Computed values

r²SCAN, harmonic run on Cu₉Be₄AuSi₄B₂S₂₀ in I-4, No. 82, element: Au finished: root-mean-square displacement of Au along one axis at 298 K by r2SCAN = 0.170 Å
r²SCAN, harmonic run on Ba₂SrAu₂Al₂O₅ in I2₁2₁2₁, No. 24, element: Au finished: root-mean-square displacement of Au along one axis at 298 K by r2SCAN = 0.151 Å